Simulation summary

[DFT (r2SCAN)] Ni2Al3 [P-3m1, trigonal], interstitial I diffusion, at rest I takes a site of Al and pushes that atom out, at the highest saddle for diffusion along [001], I next to 6 Ni and 7 Al, host Al displaced off the lattice sites: Bader charge of I = -0.40 e, Bader volume of I = 21.6 Å³
[r2SCAN ΔSCF on r2SCAN+rVV10 geometries] pristine GaAs (110) facet, Ta atom (bonded to 5 Cl, and to As of the surface) of intact adsorbed TaCl5, coverage 0.74 per nm² (remark: not checked against measurements; less sure for a transition metal in a compound): initial-state part of the Ta 4f7/2 shift (relative to Ta bonded to 5 Cl in gaseous TaCl5) = -0.10 eV
[DFT (r2SCAN)] amorphous GaZnO_x (Ga/Zn = 1/2), O atom (bonded to 4 Zn; 3.56 Å from the defect) at interstitial H (charge -1; as a hydroxyl; nearest metals Zn at 2.4 Å, Zn at 2.4 Å, Ga at 2.5 Å, Zn at 2.9 Å and Zn at 3.1 Å) (remark: not checked against measurements; a learned potential made the glass; metals trap two of the electrons, and in HSE06 such forms are almost never as stable as charge +1; includes a lasting rearrangement of the glass; without the cell's charged background, about 0.2 eV higher per unit of positive charge; with the core hole its sign may differ): initial-state O 1s binding-energy shift (relative to its element's mean in the defect-free film) = -0.76 eV, initial-state O 1s binding-energy shift (relative to the same atom without the defect) = -0.06 eV
[DFT (r2SCAN)] amorphous InZnO_x (In/Zn = 1/1), O atom (bonded to 3 In; 3.48 Å from the defect) at interstitial H (charge +1; as a hydroxyl; nearest metals In at 2.6 Å, In at 2.7 Å, In at 2.8 Å, Zn at 3.0 Å and In at 3.1 Å) (remark: not checked against measurements; a learned potential made the glass; without the cell's charged background, about 0.2 eV higher per unit of positive charge; with the core hole its sign may differ): initial-state O 1s binding-energy shift (relative to its element's mean in the defect-free film) = -0.37 eV, initial-state O 1s binding-energy shift (relative to the same atom without the defect) = 0.09 eV
[r2SCAN ΔSCF on r2SCAN+rVV10 geometries] hydroxylated rutile SnO2(110) slab, 4.7 terminal OH and 4.7 μ-OH per nm², Ga atom (in C2H6GaO; bonded to O and C, and to 2 O of the surface) of the adsorbed product of the step O-GaEt2* + H2O → O-GaEt(OH)* + C2H6 (earlier: GaEt3 binds at O-H and loses Et as C2H6), coverage 0.78 per nm² (remark: its lab check passed, but had no case like this; its calibration, in a metal, may not carry over; the product may have lower forms): core-level Ga 2p3/2 binding energy (from the vacuum level of the adsorbate-free surface, calibrated to one measured line) = 1122.70 eV
[TASK on r2SCAN geometries] ZnO (P63mc) with As on 6.25% of the Zn sites (2.6×10²¹ cm⁻³), periodic array of neutral dopants, at the undoped r2SCAN lattice, site symmetry m, no spin-orbit coupling (remark: not checked against measurements): shift on doping of the lowest level into which the valence band edge splits = -0.090 eV, spectral weight of the lowest level into which the valence band edge splits = 13 %, shift on doping of the second-lowest level into which the valence band edge splits = 0.009 eV, spectral weight of the second-lowest level into which the valence band edge splits = 52 %
[optB88-vdW//rev-vdW-DF2] reaction MoH2Cp2* + H* → MoHCp2* + H2* on Mo(111) (remark: the same calculation in rev-vdW-DF2 missed its lab check; an adsorbate's ring lies on the surface, and has nearly left its metal; the barrier may be far too high, as the path may not begin at the reactant's lowest pose): activation barrier from the separately adsorbed reactants = 2.76 eV
[RPBE + harmonic transition-state theory on rescaled rev-vdW-DF2 geometries and vibrations] outdiffusion of atomic chlorine at the silicon/titanium-terminated Ti5Si3(0001) surface, 2.1 Cl atoms/nm², from its most stable site 2.15 to 4.3 Å deep to that up to 2.15 Å deep (remark: not checked against measurements): log10 of the rate constant in s⁻¹ (200 °C) = -19.8, log10 of the rate constant in s⁻¹ (300 °C) = -14.1, log10 of the rate constant in s⁻¹ (400 °C) = -10.1